Simulation summary

Crystal; Space group; System; Functional; Result
rhombohedral BaSrS2O8; R-3; 15 GPa; vdW-DF-cx; computed minimum direct band gap 6.440 eV
hexagonal NbPdSi; P-62m; -; DFT (PBEsol); "average DOS within approximately ±0.2 eV of the Fermi level 0.832 states/eV per atom; Hill shear modulus 104.3 GPa; Hill-averaged Young's modulus 268.7 GPa; elastic stiffness constant C11 343.9 GPa; elastic stiffness constant C12 140.7 GPa; elastic stiffness constant C13 161.7 GPa"